Computed values

hafnium zirconate (HfZrO4) (space group #7), Al–vacancy complex (Al_Hf–V_O), polar orthorhombic phase, Hf and Zr in alternate (001) planes, charge +2, spin 1/2, on the O site with 2 Hf and 2 Zr at a mean 2.19 Å, about C1 symmetry, nucleus: Hf with 7 O at 2.04 to 2.50 Å, 2.5 Å from the atom with the most spin | PBEsol on HSE06 geometries (remark: the isotropic part lacks core polarization) | isotropic ¹⁷⁷Hf hyperfine coupling a -7.60 MHz | axial ¹⁷⁷Hf hyperfine coupling b (A∥ = a + 2b) 0.34 MHz
P21/c ZrO2 with 6.25% of the cations replaced by Li, charge-balanced by O vacancies at 4.69% site concentration, no applied stress, one SQS realization with cell contents Zr30Li2O61 | DFT (LDA) (remark: not checked against measurements) | mean optical permittivity 5.06
solid Dy(iPr-guan)3, molecular crystal, space group P-1, 2 formula units per primitive cell | rev-vdW-DF2 (remark: this method missed its lab check on differences between like compounds; this functional's sublimation energies depend on the pseudopotentials) | static sublimation energy (no vibrations) 151.0 kJ/mol | sublimation enthalpy at 298 K 147.7 kJ/mol | energy to separate the crystal into unrelaxed molecules 160.7 kJ/mol | energy change of a free molecule on relaxing from its shape in the crystal -9.7 kJ/mol
interstitial H in amorphous In-Ga-Zn oxide (In:Ga:Zn = 2:3:1), mean over sites | HSE06 (relaxed in HSE06) + transition-state theory with r²SCAN prefactors (remark: a learned potential made the glass; not checked against measurements; only 13 of 32 sites gave a value; in r2SCAN it would probably ionise first at some sites; a larger cell would probably lower r2SCAN's barrier at some sites) | log10 of the lowest-barrier hop's rate per second (charge -1, from H on metal to a hydroxyl, at 100 °C) -1.0 | log10 of the lowest-barrier hop's rate per second (charge -1, from H on metal to a hydroxyl, at 250 °C) 3.1 | log10 of the lowest-barrier hop's rate per second (charge -1, from H on metal to a hydroxyl, at 400 °C) 5.4